DFT results

B-Ta2O5 (C2/c), +1.5% uniaxial strain along [100]
functional: CAM-B3LYP
calculated band gap: 7.71 eV
lab value: unstrained Ta2O5 (phase not stated): band gap 3.9 eV

FeGa4 (P4/mmm, tetragonal)
functional: hybrid DFT (HSE06)
calculated band gap: 0.00 eV

Zr3TiSe4 (Fdd2, orthorhombic), -2.4% biaxial strain in the (100) plane, other dimensions held
functional: DFT (PBEsol)
calculated band gap: 0.00 eV

InGaSSe (Pmn21), +2% biaxial strain in the (001) plane, other dimensions held
functional: HSE06@PBE
calculated band gap: 2.15 eV